{"formula": "w-AlN", "case": "C–C defect pair (C_N–C_N), charge +1, spin 1/2, about Cs symmetry, nucleus: Al with 3 N at 1.89 Å and 2 C at 1.94 to 2.30 Å, 1.94 Å from the atom with the most spin", "xc": "PBEsol on HSE06 geometries", "remark": "this charge is never the stable one", "²⁷Al CQ [MHz]": 3.15, "net spin within the atom's Voronoi cell [electrons]": 0.008}